LC-ωPBE-D3(BJ)/SMD//B3LYP-D4 gives Ge–Si bond cleavage in Ge(SiH3)2(OH)-SiH3 (a cluster model of SiGe) by aqueous F⁻ in the presence of NH4⁺ (3 further explicit waters, etchant at 1 mol/L, its parts already together, direct path with no adduct) (remark: this method missed its lab check; no saddle was found, so a constrained structure stands in for it) a ΔG(TS1) vs. separated reactants (Ge-F forms, Ge-Si breaks, 25 °C) of 163.7 kJ/mol.